Computed values

With r2SCAN molecular dynamics, we obtain for the recoil ejection of F from the surface of Si0.5Ge0.5(100)-(2×1), with one H on each dimer atom, then modified (H replaced by F: 6.5 per nm²) (kick along the outward normal to the F atom, which has 1 F-Si bond to the surface and is outermost, 1.22 nm² cell at 0 K) (remark: not checked against measurements; it's so stretched that it may come apart) an outward kinetic energy left to the F3Si once it has escaped (estimated after a recoil of 9.143 eV) of 0.83 eV.